DFT results

## 4H-SiC [#186], Mg substituting for Si neighboring F substituting for C (MgSi–FC)
HSE06 results
remark: at or just beyond a band edge in HSE06
(+2/+1) level relative to the valence band maximum: 0.00 eV
(+2/+1) level's depth below the conduction band minimum: 3.14 eV